DFT results

Crystal; System; Functional; Nearest-neighbour B–W spacing (minimum) [Å]; QTAIM (Bader) atomic charge of the B solute [e]; Expansion normal to the boundary relative to the clean boundary [Å]
B at the symmetric Σ9 (114)[1-10] tilt GB in W (bcc); interstitial segregant, 4.69 atoms/nm² of boundary; r2SCAN; 2.24; -1.24; 0.12